Simulation summary

formula	space group	theory	volume-normalized absorption cross section of a small nanosphere in water (400–700 nm) [μm²/μm³]	volume-normalized absorption cross section of a small nanosphere in water (700–1350 nm) [μm²/μm³]
Fe5Mn2V	No. 139	r2SCAN meta-GGA	12	4.3
BiPRh	No. 14	r2SCAN meta-GGA	7.6	2.7
AsLa5Sn3	No. 193	r2SCAN meta-GGA	15	5.8
CuGaIrMn	No. 216	r2SCAN meta-GGA	14	5.0
Ba2O6RuSr	No. 225	r2SCAN meta-GGA	13	1.5
As3Ca2MgRh4	No. 115	r2SCAN meta-GGA	22	5.6
BiCeN2Np	No. 107	r2SCAN meta-GGA	19	7.6
C2Ge2NbTi3	No. 156	r2SCAN meta-GGA	13	6.2